First-principles data

compound & space group & case & method & remark & result \\
\hline
alpha-AlF$_{3}$ & - & Ni$_\text{Al}$, best-case growth conditions for incorporation, μ_Ni = -4.69 eV and μ_Al = -12.23 eV with the elemental standard states as zero & r²SCAN with HSE06 band edges & not checked against measurements & formation energy at the VBM for charge state +1 -1.34 eV; formation energy at the VBM for charge state 0 0.69 eV; formation energy at the VBM for charge state -1 4.56 eV \\
Si–O bond scission in aqueous Si(OH)F$_{2}$-OSiH$_{3}$, a molecular model of SiO$_{2}$, by H2O with the aid of H$_{2}$SO$_{4}$ & - & 3 more waters included explicitly, 1 mol dm⁻³ etchant with its components already associated, proceeds associatively & ωB97M-V/C-PCM//B3LYP-D4 & this method missed its lab check & relative free energy of the product complex (PC) at 25 °C, with the sum of the isolated reactants set to zero 36.6 kJ/mol \\
Si$_{27}$C$_{18}$O$_{45}$H$_{54}$ model of organosilicate glass (SiCOH) with a methyl-to-silicon ratio of 2:3 & - & reaction Si-O + HCl → Si-Cl + H-O of one molecule with one Si-O bond, for one representative 1.62 Å Si–O bond, attacked Si coordinated by 3 O and 1 C, leaving O by 2 Si, Si–O–Si angle 150° & PBE0-D3(BJ) on r²SCAN+rVV10 geometries & barely checked against measurements; the glass is a bond-switching model; probably about 0.2 eV too low, to judge by coupled cluster on molecules & E$_{TS}$ (vs. free gas + empty glass) 1.33 eV; activation energy relative to the molecule's lowest-energy state next to the bond 1.71 eV \\
rutile TiO$_{2}$ with 1 Ti replaced by Si in a supercell of 8 formula units & - & monoclinic Cm structure, constrained to the MoO$_{2}$ lattice in the (110) film plane & r²SCAN+rVV10 & not checked against measurements; for one orientation of the dopants & O-projected weight of the valence band edge 0.94; Ti-projected weight of the valence band edge 0.06; proportion of the conduction band edge derived from titanium states 0.94; proportion of the conduction band edge derived from oxygen states 0.06 \\
polar o-phase HfO$_{2}$ with Zr replacing 50% of the cations plane by plane, in adjacent cation planes normal to its a axis & - & free of stress, Hf$_{16}$Zr$_{16}$O$_{64}$ per cell, coherent 180° polarization switching through the tetragonal (t) phase & PBEsol & the same calculation in r2SCAN+rVV10 missed its lab check; real films switch at far lower fields & intrinsic coercive field from the maximum slope of the switching path, forward 14.1 MV/cm; intrinsic coercive field from the maximum slope of the switching path, backward 14.2 MV/cm \\
Ga–Te pair (neutral atoms, isolated) & - & most stable electronic state found & scalar-relativistic r²SCAN & - & highest occupied molecular orbital (HOMO) energy at r = 0.8 Å -2.03 eV; highest occupied molecular orbital (HOMO) energy at r = 0.9 Å -2.25 eV; highest occupied molecular orbital (HOMO) energy at r = 1 Å -2.66 eV; highest occupied molecular orbital (HOMO) energy at r = 1.1 Å -3.14 eV; highest occupied molecular orbital (HOMO) energy at r = 1.2 Å -3.61 eV; highest occupied molecular orbital (HOMO) energy at r = 1.3 Å -4.05 eV \\
CuAu-ordered Ga$_{0.5}$Al$_{0.5}$As & P$\bar{4}$m2, tetragonal & Pt$_\text{Ga}$, alloy with an ordered atomic arrangement & HSE06 & - & shortest Pt–As separation, defect charge -2 2.44 angstrom; displacement of Pt from the lattice site in charge state -2 0.08 angstrom \\
amorphous Al2O3 with 7.2 OH per nm² & - & reaction Ru(tmm)(CO)3 → Ru(tmm)(CO)2* + CO (Ru(tmm)(CO)3 = tricarbonyl(trimethylenemethane)ruthenium) at a full inhibitor layer of bis(dimethylamino)dimethylsilane (bound by SiMe2(NMe2)2 + H* → SiC4H12N* + C2H7N; 1.8 per nm²), 1.11 nm² cell, gas at 10 Pa & transition-state theory on HSE06-D3(BJ)//r²SCAN+rVV10 & not checked against measurements; from a constrained structure, not a true saddle; one patch of a glass that a learned potential made; the slab has a lower form; with estimated vibrations & log10 of net reaction events per site per second at 150 °C, disregarding competing reactions -25.3; log10 of net reaction events per site per second at 250 °C, disregarding competing reactions -20.5; log10 of net reaction events per site per second at 350 °C, disregarding competing reactions -17.3 \\
amorphous Ga-Zn oxide (Ga:Zn = 1:1) & - & Ga atom (neighbours O at 1.84, 1.92, 1.98 and 2.12 Å; nearest metal Zn at 2.67 Å; 1.59 Å from the defect) at an O vacancy (charge +1; the missing O was bonded to 1 Ga and 2 Zn; nearest metals Ga at 1.6 Å, Zn at 1.6 Å, Zn at 2.5 Å, Ga at 3.3 Å and Ga at 3.3 Å) & r²SCAN & a learned potential made the glass; this form is never the stable one in HSE06 & s-orbital spin population in the atom's PAW sphere 0.065 electrons; on-site p spin magnetisation within the PAW radius 0.065 electrons; local d spin magnetization in the PAW sphere 0.014 electrons \\
Se vacancy with added H near the interface of amorphous HfO2 on monolayer WSe2 & - & z = 1.6 Å into the WSe$_{2}$ monolayer, with z = 0 at interface 1 & r²SCAN+rVV10 & one site in one model; not checked against measurements & passivation reaction energy (negative if exothermic) exchanging atoms with H2 molecules (Fermi level at mid-gap of monolayer WSe2) -0.28 eV \\
gaseous zinc dichloride (ZnCl2) & - & Zn atom (bonded to 2 Cl), single molecule in vacuum & HSE06 ΔSCF on r²SCAN+rVV10 geometries & its lab check passed, but lacked some of these elements & core-level Zn 2p3/2 binding-energy shift (relative to Zn bonded to 2 C in gaseous ZnMe2) 2.14 eV \\
gas-phase dissociative ionization e⁻ + GeMe3F → GeMe3⁺ + F + 2 e⁻ & - & - & ωB97M-V//ωB97X-D3(BJ) & not checked against measurements & thermochemical threshold at 0 K 12.00 eV \\
Si & - & C$_\text{i}$–N$_\text{i}$, charge 0, spin 1/2, about Cs symmetry, nucleus: Si with 4 Si at 2.32 to 2.36 Å, 3.36 Å from the atom with the most spin, mean of 2 alike & HSE06 & - & Voronoi spin population of the atom 0.040 electrons; s-orbital spin population in the atom's PAW sphere 0.006 electrons; spin-up minus spin-down p occupation in the atom's PAW sphere 0.016 electrons \\
wurtzite GaN with Y on 16.7% of the cation sites & - & (0001) film at -3% biaxial strain, one quasi-random Ga40Y8N48 cell, single domain & PBEsol & not checked against measurements & elastic constant C$_{11}$ 300 GPa; elastic constant C$_{12}$ 154 GPa; elastic constant C$_{13}$ 121 GPa; elastic constant C$_{33}$ 324 GPa; elastic constant C$_{44}$ 59 GPa \\
wurtzite Al$_{0.67}$Sc$_{0.33}$N with 12.5% Zn on the cation sublattice compensated by V_N on 4.17% of N sites & - & cell and ions relaxed to zero stress, one Al$_{26}$Sc$_{16}$Zn$_{6}$N$_{46}$ SQS cell, single ferroelectric domain & HSE06 & not checked against measurements & elastic constant C$_{11}$ 266 GPa; elastic constant C$_{12}$ 135 GPa; elastic constant C$_{13}$ 118 GPa; elastic constant C$_{33}$ 179 GPa; elastic constant C$_{44}$ 94 GPa \\
pristine Co(0001) & - & surface Co atom (bonded to H and 9 Co, and to Si of the adsorbate; 0.1 Å above the adsorbate-free surface's top heavy atom) beside reacted SiHMe3 (split into C3H9Si (on Co) and H (on Co)), adsorbate coverage of 1.19 per nm² & PBEsol ΔSCF on r²SCAN+rVV10 geometries & its lab check passed, but had no case like this; its calibration, in a metal, may not carry over; other products may be lower; about the mean of a spin-split line & binding energy E$_{b}$ of the cobalt 2p3/2 level with respect to the Fermi energy after calibration to one experimental line 778.15 eV \\
quartz (SiO$_{2}$) & P3$_{2}$21, trigonal & Hf$_\text{Si}$–H$_\text{i}$, charge -1, C1 symmetry, local vibrational mode: the highest of 4, mainly a stretch of Hf-H & r²SCAN & - & fraction of the mode's kinetic energy localized on the defect's H atom 0.97; angle of the mode eigenvector to the crystallographic c axis at the defect's hydrogen atom 67 ° \\
a fault with a vector of about [0.45 -0.41 0.5], which began as the Al-rich antiphase boundary on (2 1 0) with displacement vector 1/2[1 -1 1] in CsCl-type RuAl & - & - & r²SCAN & not checked against measurements; it slid to another displacement vector as it relaxed & specific energy of the antiphase boundary, referenced to an elemental aluminum reservoir -0.300 J/m² \\
V–Au pair (neutral atoms, isolated) & - & state: lowest found, energy reference: free atoms & scalar-relativistic ωB97M-V & not checked against measurements & two-body interaction energy at 2.2 Å separation -1.670 eV \\
bare W(110) & - & reaction Mo(CO)6 → Mo(CO)5* + CO* at a full inhibitor layer of benzotriazole (bound by benzotriazole → C6H5N3*; 2.0 per nm²), 1.48 nm² cell, gas at 10 Pa & transition-state theory on optB88-vdW//r²SCAN+rVV10 & not checked against measurements; from a constrained structure, not a true saddle; the product can fall back, so it assumes a further step that takes 1 s; with estimated vibrations & log10 of net reaction events per site per second at 150 °C, disregarding competing reactions 4.2; log10 of net reaction events per site per second at 250 °C, disregarding competing reactions 1.8; log10 of net reaction events per site per second at 350 °C, disregarding competing reactions -1.0 \\
cubic rocksalt (B1) AlN with lithium and vanadium substituting 16.7% and 16.7% of the cations, respectively & - & fully relaxed, single Al$_{32}$Li$_{8}$V$_{8}$N$_{48}$ SQS & HSE06 on r²SCAN+rVV10 geometries & the same calculation in r2SCAN+rVV10 missed its lab check; a structure wasn't relaxed in its final electronic state; a structure has almost no gap, so the k-mesh may be too coarse; sensitive to the k-mesh or electronic state & relative energy with respect to the wurtzite phase 31.7 meV per formula unit \\
atomic hydrogen adsorbed on the clean (0001) facet of Re & - & 0.95 adsorbates per nm² & rev-vdW-DF2 & the same calculation in r2SCAN+rVV10 missed its lab check & adsorption energy E$_{ads}$ (negative = exothermic) -3.18 eV; adsorption energy relative to ½ H$_{2}$ -0.75 eV \\
TiN(111), with a full layer of NH in the places of the next N & - & band of the bend of NH bonded to three Ti (the highest in wavenumber of 3 such; 3 modes per cell), 0.9 nm² cell & r²SCAN+rVV10 & such values missed their lab check in r2SCAN+rVV10; an idealized termination & harmonic wave number of the lowest-energy mode in the band 690 cm-1; position of the band's highest-lying mode in the harmonic approximation 695 cm-1 \\
NH2 adsorbed on Ru(0001) precovered with 2.9 tmm per nm² & - & 1.02 nm² cell, tmm: trimethylenemethane & optB88-vdW//rev-vdW-DF2 & the same calculation in rev-vdW-DF2 missed its lab check on clean surfaces & formation energy (reference species: NH$_{3}$(g), H$_{2}$(g)) -0.24 eV; adsorption energy penalty vs. the clean surface (positive = weaker binding) 0.50 eV \\
Hf$_{0.5}$Zr$_{0.5}$O$_{2}$ with the monoclinic P21/c structure and dual cation substitution by Al (12.5%) and Ta (12.5%) & - & fully relaxed, single Hf$_{12}$Zr$_{12}$Al$_{4}$Ta$_{4}$O$_{64}$ SQS & r²SCAN+rVV10 & - & effective coordination number of tantalum 6.4; mean interatomic distance from Ta to its bonded neighbors 2.030 angstrom; effective coordination number of oxygen 3.2; mean interatomic distance from O to its bonded neighbors 2.086 angstrom \\
the gas-phase reaction Sn(CH2tBu)Cl3 → SnCl3 + CH2tBu & - & - & ωB97M-V//PBE0-D3(BJ) & - & BDE_298 283.1 kJ/mol; Gibbs free energy change of the reaction at 298 K and 1 bar 225 kJ/mol; Gibbs free energy change of the reaction at 500 K and 1 bar 183 kJ/mol; Gibbs free energy change of the reaction at 700 K and 1 bar 141 kJ/mol \\
gas-phase dissociation Si(iPr)Cl3 → SiCl3 + iPr & - & - & PBE0-D3(BJ)//ωB97X-D3(BJ) & not checked against measurements & bond cleavage energy at 0 K 3.54 eV \\
gaseous ZnEt(NMe2) & - & name: (dimethylamido)(ethyl)zinc & ωB97M-V//ωB97X-D3(BJ) & not checked against measurements & IE_v 7.49 eV \\
transition state for C$_{6}$H$_{5}$NH$_{2}$ + Si(NH$_{2}$)$_{4}$ → NH$_{3}$ + Si(NH$_{2}$)$_{3}$(NHC$_{6}$H$_{5}$) in the gas phase & - & singlet path; second reactant: a molecular model of an amino group; surface modeled: silicon nitride & ωB97X-D3(BJ) & - & breaking H–N bond length 1.42 angstrom; H-N Mayer bond order (breaking bond) 0.31; breaking Si–N bond length 1.88 angstrom; Si-N Mayer bond order (breaking bond) 0.79; d(H–N) of the forming bond 1.18 angstrom; Mayer bond order of the incipient H···N bond 0.61 \\
free-standing wz-AlN(0001) (bulk space group P6_3mc, thickness of 6 cation layers) & - & clean surface & r²SCAN+rVV10 & not checked against measurements; unsure, as the film's gap is nearly or fully closed in r2SCAN+rVV10; only metastable; rough & triplet energy relative to the singlet 2.0 eV \\
splitting of cyclo[CH$_{2}$CH$_{2}$CH$_{2}$CH$_{2}$CHCH] into cyclo[CH$_{2}$CH$_{2}$CH$_{2}$CHCHCH] and atomic hydrogen on silicon-terminated tetragonal WSi$_{2}$(112) (all species adsorbed) & - & - & harmonic transition-state theory on r²SCAN+rVV10//rev-vdW-DF2 & the same calculation in rev-vdW-DF2 missed its lab check on barriers & log₁₀ of the forward rate constant k$_{f}$ (s⁻¹) at 200 °C 6.7; log₁₀ of the forward rate constant k$_{f}$ (s⁻¹) at 300 °C 7.9; log₁₀ of the forward rate constant k$_{f}$ (s⁻¹) at 400 °C 8.8; log10 of the backward rate constant in site⁻¹ s⁻¹ at 300 °C and unit coverages 5.1; log10 of the reaction probability per incident gas molecule at 300 °C 0.0 \\
amorphous ternary oxide containing gallium and zinc in a mole ratio of 5 to 1 & - & Ga atom (neighbours O at 1.82, 1.83, 1.86 and 1.89 Å; nearest metal Ga at 2.90 Å; 4.24 Å from the defect) at an O vacancy holding one H (charge 0; as H on metal; the missing O was bonded to 2 Ga and 1 Zn; nearest metals Ga at 1.7 Å, Ga at 1.8 Å, Zn at 2.4 Å, Ga at 2.9 Å and Ga at 3.1 Å) & r²SCAN & not checked against measurements; a learned potential made the glass; this method's Ga and In couplings were 30 to 70% too small in two measured radicals; the isotropic part lacks core polarization; this form is never the stable one in HSE06 & Fermi contact term of the ⁶⁹Ga nucleus 23.7 MHz; ⁶⁹Ga principal HFCC (smallest in magnitude) 21.6 MHz; ⁶⁹Ga hyperfine principal value (intermediate in magnitude) 22.3 MHz; ⁶⁹Ga HFC tensor principal value of greatest magnitude 27.2 MHz \\